First-principles data

formula, symmetry, case, functional, remark, result
Ga₇Ag₂Sr₃, C2/m, "neutral Ga monovacancy (V_Ga) (7-fold site), 36-atom supercell", DFT-r2SCAN, -, mean outward NN displacement Δr around the defect 0.007 Å; greatest distance moved by any host atom 0.134 Å
AgPdY₂, P4/mmm, "neutral Y self-interstitial (Yᵢ), 32-atom supercell", r2SCAN+SOC, -, average DOS within approximately ±0.4 eV of the Fermi level 0.657 states/eV per atom
PbGe3Te12, I4/mmm, -, DFT-r2SCAN, -, average DOS within approximately ±0.4 eV of the Fermi level 0.392 states/eV per atom
FeYGe₂, R3̄m, "neutral Ge-on-Fe antisite (Ge_Fe), 32-atom supercell", HISS, not the ground state, average DOS within approximately ±0.4 eV of the Fermi level 0.280 states/eV per atom; spin polarization around the Fermi energy -12.98 %; total magnetic moment per cell 13.51 μB; maximum site-projected spin moment 2.866 μB